Simulation summary

We ran the study of doping limits (r2SCAN+rVV10, against HSE06's band edges) on BP in #186 and found that its n-type doping limit below the conduction band minimum is -0.65 eV and its lowest Fermi level attainable by p-type doping, referenced to the VBM is -1.02 eV.
We ran r2SCAN on Ca6HfO8 in Fm-3m and found that its volume is 14.4 Å3/atom.
We ran an optimally tuned hybrid with spin-orbit coupling on La3SbTe3 in #198 and found that its theoretical E_gap is 0.92 eV.
When KSrHfTaN4 in #129 is calculated with r2SCAN, the ρ_calc is 6.70 g cm⁻³, the formation energy with respect to competing phases is 75 meV atom⁻¹ and the E_coh is 5.83 eV atom⁻¹.
When KTbS2 in #166 is calculated with r2SCAN, the ρ_calc is 4.17 g cm⁻³ and the formation energy with respect to competing phases is -207 meV atom⁻¹.
When Ti15Sn4WO40 in #1 is calculated with r2SCANh, the theoretical band-gap energy (incl. SOC) is 0.96 eV, the ρ_calc is 5.20 g cm⁻³ and the formation energy with respect to competing phases is 38 meV atom⁻¹.
When Y3Si2 in #148 (compare: mixture) is calculated with RPBE against the same mixture relaxed again, the E_RPBE(compound) − E_RPBE(competing-phase mixture) is 53 meV atom⁻¹.
We ran r2SCAN on ScIn(PO4)2 in #119 and found that its net spin moment is 0.00 μB/atom.